First-principles data

Zn6S5Te (R3) / MS2 (remark: doubtful: it includes the strain energy of another functional's geometry) / formation energy per atom: -0.71 eV per atom
tetragonal AuBaP (I-4m2, tetragonal) / PET-OMat-S (machine-learned potential) / formation energy per atom: -0.82 eV per atom
tetragonal AgHg8 (I4/mmm, tetragonal) / PET-OMAD-S (machine-learned potential) (remark: doubtful: it relaxed to a cell whose proportions differ from the given one's by over 8%) / formation energy per atom: 0.03 eV per atom
rhombohedral Al2NP (R3m, rhombohedral) / LDA (remark: doubtful: it includes the strain energy of another functional's geometry) / formation energy per atom: -0.83 eV per atom
tetragonal RbSnTe2 (I4/mcm, tetragonal) / PET-OMat-S (machine-learned potential) / formation energy per atom: -0.57 eV per atom
trigonal B4In2P3Sb3 (P3m1, trigonal) / HSE06 (remark: doubtful: it includes the strain energy of another functional's geometry) / formation energy per atom: 0.14 eV per atom
tetragonal B2CaS4 (I4/m, tetragonal) / mBEEF (remark: doubtful: it includes the strain energy of another functional's geometry) / formation energy per atom: -0.98 eV per atom
Hf4C2AsS (P-6m2) / r2SCAN / formation energy per atom: -1.35 eV per atom
orthorhombic AlCo6Mg5 (Immm, orthorhombic) / r2SCAN+rVV10 / formation energy per atom: 0.17 eV per atom
rhombohedral CrN7Ti5Zr (R3m, rhombohedral) / r2SCAN / formation energy per atom: -1.75 eV per atom
tetragonal Fe2InZr (P4/mmm, tetragonal) / MACE-MPA-0 (machine-learned potential) / formation energy per atom: 0.02 eV per atom
monoclinic Al4As4GaInSb2 (C2/m, monoclinic) / HSE06 (remark: doubtful: it includes the strain energy of another functional's geometry) / formation energy per atom: -0.11 eV per atom
orthorhombic GeHf2O8Zr (Cmmm, orthorhombic) / HSE06 (remark: doubtful: it includes the strain energy of another functional's geometry) / formation energy per atom: -3.14 eV per atom
orthorhombic CoNiPtSi3 (Pmm2, orthorhombic) / r2SCAN+rVV10 / formation energy per atom: -0.31 eV per atom
Rh2Pd2SbAs (P4mm) / SevenNet-l3i5 (machine-learned potential) / formation energy per atom: -0.44 eV per atom
In3AsS3 (Cm) / HSE06 / formation energy per atom: -0.54 eV per atom
hexagonal Au5Ba (P6/mmm, hexagonal) / r2SCAN / formation energy per atom: -0.37 eV per atom
orthorhombic B3InN4 (Amm2, orthorhombic) / PBEsol / formation energy per atom: -0.40 eV per atom
orthorhombic O3SiZn (Pnma, orthorhombic) / PBEsol / formation energy per atom: -2.18 eV per atom [observed: O3SiZn (phase not stated): formation enthalpy -1260 kJ/mol, or -2.612 eV/atom (298 K)]
hexagonal B3Rh2 (P6_3/mmc, hexagonal) / LDA / formation energy per atom: -0.16 eV per atom
trigonal BiIn4 (P-3m1, trigonal) / PBEsol / formation energy per atom: 0.02 eV per atom
L12 Rh3Ta / RPA@r2SCAN / formation energy per atom: -0.62 eV per atom
orthorhombic Al3AsP2 (Immm, orthorhombic) / mBEEF / formation energy per atom: -0.32 eV per atom
MgNiGe2 (Cmcm) / HSE06 / formation energy per atom: -0.20 eV per atom
Sn2VMo2S10 (P-3m1) / TM (remark: doubtful: it includes the strain energy of another functional's geometry) / formation energy per atom: -0.60 eV per atom
orthorhombic NbS6Te2W3 (Imm2, orthorhombic) / rev-vdW-DF2 (remark: doubtful: it includes the strain energy of another functional's geometry) / formation energy per atom: -0.83 eV per atom
monoclinic Al7As6GaP2 (Pm, monoclinic) / PBEsol / formation energy per atom: -0.44 eV per atom
tetragonal Be2Pb3S5 (I4/mmm, tetragonal) / r2SCAN / formation energy per atom: -0.51 eV per atom
tetragonal PbSe2Zn (I-42d, tetragonal) / r2SCAN / formation energy per atom: -0.60 eV per atom
hexagonal N2TeZr2 (P6_3/mmc, hexagonal) / PET-OMAD-S (machine-learned potential) / formation energy per atom: -1.58 eV per atom
Hg6S5Te (C2) / LDA (remark: doubtful: it includes the strain energy of another functional's geometry) / formation energy per atom: -0.23 eV per atom
monoclinic Mg2N4TaV (P2/m, monoclinic) / r2SCAN (remark: doubtful: it includes the strain energy of another functional's geometry) / formation energy per atom: -1.30 eV per atom